First-principles data

InB5Al2N8 (space group I-4m2), neutral Al-on-B antisite (Al_B) (4-fold site), 32-site supercell, all Δμ = 0 relative to the elemental phases; PET-OMat-S+D3(BJ) (machine-learned potential); E_f -1.36 eV
CrTaO4 (space group Pmn21), (100) facet, 7.6 Å thick film; WC; valence band maximum below the vacuum level 5.14 eV
TiIrSi2 (space group P21/m), (001) facet, 6.0 Å thick film; WC (remark: doubtful: it includes the strain energy of another functional's geometry); surface energy γ 2.13 J/m^2
AgTaS3 (space group Cmcm), neutral S vacancy (V_S) (10-fold site), 30-site supercell, all Δμ = 0 relative to the elemental phases; PET-OMat-S (machine-learned potential); E_f 1.05 eV